Computed values

At the SevenNet-0 (machine-learned potential) level, ZnB₄Sn in Pmmm, no. 47 (remark: doubtful: it relaxed to a cell whose proportions differ from the given one's by over 8%) shows a heat of formation of 0.40 eV atom⁻¹.

According to PET-OMat-S (machine-learned potential), GaVCSi in P3m1, no. 156 has a heat of formation of 0.51 eV atom⁻¹.

According to r2SCAN meta-GGA, In₂GeSiO₇ in Cm, no. 8 (remark: doubtful: it includes the strain energy of another functional's geometry) has a heat of formation of -2.19 eV atom⁻¹.

At the revPBE+D3(BJ) level, rutile magnesium difluoride shows a heat of formation of -3.42 eV atom⁻¹. When MgF2 (P42/mnm) is measured, the formation enthalpy is -1123.4 kJ/mol (298 K).

At the DFT-LDA level, Hf₂Ti₂NbN₅ (hafnium titanium niobium nitride) in R3m, no. 160 shows a heat of formation of -2.25 eV atom⁻¹.

At the DFT-LDA level, TiMo3Se3Te5 in P3m1 (remark: doubtful: it includes the strain energy of another functional's geometry) shows a heat of formation of -0.51 eV atom⁻¹.

According to LAK, MgHgZn3Se5 in R3m (remark: doubtful: it includes the strain energy of another functional's geometry) has a heat of formation of -0.82 eV atom⁻¹.

At the DFT (PBEsol) level, Ge8S3Se5 in C2/m shows a heat of formation of -0.26 eV atom⁻¹.

At the DFT (PBE) level, SnC in P3m1 shows a heat of formation of 0.75 eV atom⁻¹.

At the DFT (PBE) level, platinum dibismuthide in P-3m1, no. 164 (input structure in space group P-3m1) shows a heat of formation of -0.17 eV atom⁻¹.

At the DFT (PBE) level, baddeleyite-type titanium(IV) oxide shows a heat of formation of -3.01 eV atom⁻¹. Experimentally, TiO2 (phase not stated) has a formation enthalpy of -944.7 kJ/mol (298 K).

At the MACE-MPA-0 (machine-learned potential) level, Mg₂SnSiO₆ in Cc, no. 9 shows a heat of formation of -2.50 eV atom⁻¹.

According to PW91, CrSi2 in Fm-3m has a heat of formation of 0.21 eV atom⁻¹. Measurements on CrSi2 (C40, P6222) find a formation enthalpy of -100.4 kJ/mol (298 K).

According to MACE-MPA-0 (machine-learned potential), CuScSn₂O₆ (copper scandium tin oxide) in R3, no. 146 has a heat of formation of -1.98 eV atom⁻¹.

At the DFT (PBE) level, In₂GaAs₃ (indium gallium arsenide) in Imm2, no. 44 shows a heat of formation of -0.28 eV atom⁻¹.

According to r2SCAN meta-GGA, RuIr₂Si₆ (ruthenium iridium silicide) in P-3m1, no. 164 has a heat of formation of -0.43 eV atom⁻¹.

According to DFT (PBE), MgGeSi2P4 in I-4 has a heat of formation of -0.17 eV atom⁻¹.

According to DFT-LDA, Li₂Ag₄Se₃ (lithium silver selenide) in P-3m1, no. 164 has a heat of formation of -0.22 eV atom⁻¹.

At the WC level, ordered Sn₀.₂₅Si₀.₇₅Se₂ in P-4, no. 81 (remark: doubtful: it includes the strain energy of another functional's geometry) shows a heat of formation of -0.37 eV atom⁻¹.

At the DFT (PBE) level, Sc2InN3 in C2/m (C2/m order with 44% unlike pairs) shows a heat of formation of -1.13 eV atom⁻¹.

According to PET-MAD-S 1.6+D3(BJ) (machine-learned potential), In₃GaTeSe₃ in Pm, no. 6 has a heat of formation of -0.59 eV atom⁻¹.

According to RPBE, SnZnO₂ (tin zinc oxide) in P4mm, no. 99 (remark: doubtful: it includes the strain energy of another functional's geometry) has a heat of formation of -1.01 eV atom⁻¹.

At the DFT (PBE) level, AlBP₂ in R3m, no. 160 shows a heat of formation of -0.26 eV atom⁻¹.

At the PET-OMat-S (machine-learned potential) level, ordered GaSb₀.₅As₀.₅ in P3m1, no. 156 shows a heat of formation of -0.20 eV atom⁻¹.